DFT results

Formula & Space group & Theory & Formation energy from the elements [eV per atom] \\
\hline
CrSe₄Tl₅ & C2/m & r2SCAN+rVV10 & -0.48 \\
La₅Mg₂₄ & I4̄3m & r²SCAN & -0.05 \\